DFT results

| Formula | System | Method | Remark | Result |
|---|---|---|---|---|
| sapphire (Al2O3) | H–vacancy defect pair (H(i)–V(O)), charge 0, spin 1/2, about C1 symmetry, nucleus: Al with 5 O at 1.85 to 2.07 Å, 2.72 Å from the atom with the most spin | HSE06 | this charge is never the stable one | aluminum-27 nuclear quadrupole coupling eQV_zz/h 4.52 MHz; EFG asymmetry (Vxx − Vyy)/Vzz 0.40; site spin magnetisation (Voronoi-cell integration) 0.149 electrons; atomic s spin population ρs (PAW sphere) 0.034 electrons; atomic p spin population ρp (PAW sphere) 0.037 electrons; integrated d spin density inside the atomic PAW sphere 0.014 electrons |
| amorphous In-Ga oxide (In:Ga = 1:2) | metal with a share of the trapped electrons at an O vacancy holding one H (charge -1; with two electrons trapped on metals) | HSE06 ΔSCF on r²SCAN geometries | not checked against measurements; a learned potential made the glass; some sites may ionize in a larger cell; most sites are probably less stable than at charge +1 | 1σ scatter in ΔEB(In 3d) over 8 sites where the atom is In 0.43 eV |
| pseudomorphic Ir overlayer on W(110) | 3 ML | r²SCAN+rVV10 | - | electronic work function (EWF) 5.47 eV; shortest adlayer–W(substrate) interatomic distance, first adlayer 2.68 Å; Bader atomic charge averaged over the first layer -0.40 e; layer-resolved Hirshfeld spin moment per atom of the top layer, absolute value 0.39 Bohr magnetons; d-band center of the topmost atomic layer (EF = 0) -2.02 eV |
| reaction TiBr4* + Si* → TiBr3* + SiBr* on Si-terminated C54-TiSi2(111) precovered with 8.8 Si per nm² | simulation cell of 1.36 nm² in the surface plane | harmonic transition-state theory on r²SCAN+rVV10//rev-vdW-DF2 | the same calculation in rev-vdW-DF2 missed its lab check on clean surfaces' barriers; may be too fast, as any rise to the separated fragments isn't counted | log10(kf/s⁻¹) at 200 °C, per site at unit coverages 4.7; log10(kf/s⁻¹) at 300 °C, per site at unit coverages 6.0; log10(kf/s⁻¹) at 400 °C, per site at unit coverages 7.0 |
| Hf0.5Zr0.5O2:Ba (Pca2₁, 3.12% cation-site substitution, 1.56% of O sites vacant for charge balance) | 0 GPa, Zr16Hf15BaO63 quasirandom supercell, single configuration | r2SCAN | not checked against measurements | mean electronic dielectric constant 4.85 |
| bare CoSi2(111), ending in a Si-Co-Si trilayer | C atom (bonded to 2 H, N and C; one of 4 alike) of intact adsorbed SiH2(NEt2)2, coverage 0.91 per nm² | r²SCAN on r²SCAN+rVV10 geometries | partly dissociated, with a bond stretched by over 18%; at best metastable, as a reacted form is lower | ground-state Bader charge of C 0.34 e; C Bader charge (core-hole state, incl. hole charge) -0.77 e; Bader electron gain ΔN of the adsorbate in response to core ionization (overestimates the transferred charge) 0.47; highest minus lowest initial-state C 1s core-level shift (CLS) among like atoms 0.07 eV |
| InGaZnO4 quenched into the amorphous state at 3 K ps⁻¹ | In atom (bonded to 6 O at 2.09 to 2.37 Å), sample 7, generated by quenching, no defect introduced | HSE06 on r²SCAN geometries | such values missed their lab check, which had only other elements; a learned potential made the glass | quadrupole coupling constant C_Q of ¹¹⁵In 131 MHz |
| Nd-doped m-HfO2 (P21/c), 6.25 cat% Nd, with 1.56% compensating O vacancies | epitaxially strained to the (001) plane of the polar phase at -2% biaxial strain, in its own lowest-energy orientation, single Hf30Nd2O63 SQS | LDA | not checked against measurements | εr^S (static, mean) 17.1; static permittivity normal to the film at fixed strain, with its long axis along the film's normal and its twofold axis in the film's plane 14.8; mean electronic dielectric constant 5.01; smallest principal component of the clamped static dielectric tensor 14.6; intermediate principal static dielectric constant at constant strain 17.8; ε_max^S (static, largest principal value) 19.0 |